Computed values

optB88-vdW//rev-vdW-DF2 run on reaction Rh(EtCp)(CO)2* + H* → Rh(CO)2* + EtCpH* on Rh(111) precovered with 10.2 H per nm², 1.57 nm² cell, EtCpH: 1-ethylcyclopentadiene (remark: the same calculation in rev-vdW-DF2 missed its lab check on clean surfaces' barriers; the barrier may be too high, as the path starts above the reactants' lowest state) finished: activation barrier from the separately adsorbed reactants = 1.89 eV
RPBE//rev-vdW-DF2 run on AlH3_ads + CuI_ads → AlH3I_ads + Cu_ads on mixed Al/Cu-terminated θ-CuAl2(101) (remark: further bonds break past the saddle) finished: activation barrier from the separately adsorbed reactants = 0.32 eV
optB88-vdW//rev-vdW-DF2 run on Langmuir–Hinshelwood step cyclo[CCH2CH2CHCHCH2CH2CH](a) + O(a) → cyclo[CCCH2CH2CHCHCH2CH2](a) + OH(a) over Ir(100) (remark: the same calculation in rev-vdW-DF2 missed its lab check) finished: activation barrier from the separately adsorbed reactants = 0.26 eV
optB88-vdW//rev-vdW-DF2 run on the reaction CH3OH* + O* → CH3O* + OH* on Ru(0001) precovered with 5.9 O per nm², 1.02 nm² cell (remark: the same calculation in rev-vdW-DF2 missed its lab check on clean surfaces' barriers) finished: activation barrier from the separately adsorbed reactants = 0.38 eV, reverse activation barrier from the separately adsorbed products = 0.05 eV, energy of the transition state less that on the clean surface, both relative to the gas = 0.29 eV